Calculated properties

Compound	Case	Theory	Remark	Result
HfCp(NMe2)3 adsorbed on hydroxylated monoclinic HfO2(-111), with 2.3 terminal OH, 2.3 bridging OH and 2.3 H2O per nm²	molecular adsorption, coverage 0.76 nm⁻²	HSE06-D3//r2SCAN+rVV10	not checked against measurements	ΔE_ads (negative means binding) -1.24 eV
ZnEt2 adsorbed on Ru(0001), with a full layer of H in fcc hollows	molecular adsorption, coverage 0.63 nm⁻²	r2SCAN+rVV10	not checked against measurements	ΔE_ads (negative means binding) -0.63 eV
hexafluoroacetylacetone (enol) adsorbed on bare AlN(10-10)	coverage 1.08 per nm², intact	r2SCAN+rVV10	not checked against measurements; at best metastable, as a reacted form is lower in r2SCAN+rVV10	ΔE_ads (negative means binding) -3.61 eV
HCN on Si-terminated tetragonal MoSi2(112) with 16.9 preadsorbed Si atoms/nm²	slab cell with a surface area of 1.24 nm²	r2SCAN+rVV10//rev-vdW-DF2	the same calculation in rev-vdW-DF2 missed its lab check on clean surfaces; the surface itself rearranges; the layer rearranges into a lower form than its reference; the layer has a lower arrangement that the search missed	binding energy to the surface (negative if bound) -2.03 eV; change in E_ads with respect to the pristine surface (positive = less strongly bound) -0.22 eV